First-principles data

formula & space group & case & lab value & functional & remark & result \\
\hline
BaNi3V2O8(OH)2 & R-3m & - & - & r2SCAN+U+rVV10 & - & calculated band gap E_g 2.28 eV \\
Cu2BaO2 & I41/amd, tetragonal & - & - & HSE06 & - & calculated smallest direct band-gap energy E_g,dir 2.58 eV \\
CsPH2 & P21/m, monoclinic & gap: G0W0, wavelength: 589, thickness: 500 & - & r2SCAN with independent particles and G0W0's gap, at 589 nm & - & n at 589 nm (for ħω < direct E_g) 1.70; Δn at 589 nm (for hν < direct E_g) 0.084 \\
Rb2CaSe2O6 & R-3m, rhombohedral & - & - & r2SCAN & - & crystallographic density D_x 3.98 g cm⁻³; energy relative to competing phases -23 meV atom⁻¹; cohesion energy 4.15 eV/atom \\
CdCuPS4 & I-4, tetragonal & copper vacancy & - & the study of a defect (r2SCAN, against HSE06's band edges) & - & defect formation energy at mid-gap under the most favorable growth conditions -0.43 eV \\
In3Ag4Sm & Im-3m, cubic & - & - & r2SCAN & 4f levels left out & calculated band gap E_g 0.00 eV \\
RhY3Te4 & I-42d, tetragonal & - & - & r2SCAN+rVV10 & - & elastic shear modulus 34.9 GPa; Young's modulus E 90.5 GPa \\
TiEu2O5 & P21/m, monoclinic & U: 5, valence: 3 & - & r2SCAN+U, with Eu³⁺ and U = 5 eV & - & r2SCAN+U band gap including 4f electrons 2.12 eV \\
MnSCl & Pmmn & - & - & PBE & - & crystallographic density D_x 2.83 g cm⁻³; energy relative to competing phases 63 meV atom⁻¹; cohesion energy 3.58 eV/atom; Fermi-level density of states 0.17 per eV per atom \\
Fe2BaO4 & P6322, hexagonal & - & Fe2BaO4 (orthorhombic, Cmc21): Néel temperature = 880 K & r2SCAN linear response, Monte Carlo & - & Néel temperature from linear-response theory 1072 K \\
Zn3TlPS3 & R3m, rhombohedral & - & - & r2SCAN+rVV10 & - & volume per atom 21.3 Å3/atom \\
AlBeScC2 & P3m1, trigonal & - & - & r2SCAN & - & volume per atom 10.3 Å3/atom \\
Ni3Bi2Se2 & R-3c & - & Ni3Bi2Se2 (Bi2Ni3S2 type (parkerite), C2/m): density = 9.21 g/cm³ (single crystal, X-ray density, X-ray diffraction) & r2SCAN & - & crystallographic density D_x 9.25 g cm⁻³; energy relative to competing phases 79 meV atom⁻¹; cohesion energy 3.52 eV/atom; Fermi-level density of states 0.42 per eV per atom \\
SnLu2Te4 & P2/c, monoclinic & - & - & r2SCAN+rVV10 & - & crystallographic density D_x 7.12 g cm⁻³; energy relative to competing phases 23 meV atom⁻¹; cohesion energy 4.40 eV/atom \\
V4AsCl5 & C2/m & - & - & r2SCAN & - & crystallographic density D_x 3.68 g cm⁻³; energy relative to competing phases 149 meV atom⁻¹; cohesion energy 4.10 eV/atom \\
PbHgK & P63/mmc, hexagonal & - & - & r2SCAN & - & crystallographic density D_x 7.69 g cm⁻³; cohesion energy 1.58 eV/atom; Fermi-level density of states 0.45 per eV per atom \\